Simulation summary

With harmonic transition-state theory on r2SCAN+rVV10//rev-vdW-DF2, we obtain for the surface reaction between AlH₃Cl* and RuCl₃* giving RuHCl₃* and AlH₂Cl* on ruthenium (0001) (remark: the same calculation in rev-vdW-DF2 missed its lab check on barriers; only an estimate, as no saddle converged) a log10 of the forward rate constant in site⁻¹ s⁻¹ at 200 °C and unit coverages of 7.1, a log10 of the forward rate constant in site⁻¹ s⁻¹ at 300 °C and unit coverages of 8.0, a log10 of the forward rate constant in site⁻¹ s⁻¹ at 400 °C and unit coverages of 8.6 and a log10(k_rev/s⁻¹) at 300 °C, per site at unit coverages of 6.3. With harmonic transition-state theory on RPBE//rev-vdW-DF2, we obtain for Al(CH₃)₂Cl* dissociation into Al(CH₃)Cl* and CH₃* on Mo(111) a log10 of the rate constant of the forward reaction in s⁻¹ at 200 °C of 6.4, a log10 of the rate constant of the forward reaction in s⁻¹ at 300 °C of 7.4, a log10 of the rate constant of the forward reaction in s⁻¹ at 400 °C of 8.1, a log10(k_rev/s⁻¹) at 300 °C, per site at unit coverages of 8.1 and a log₁₀ of the surface reaction probability per collision from the gas phase at 300 °C of 0.0.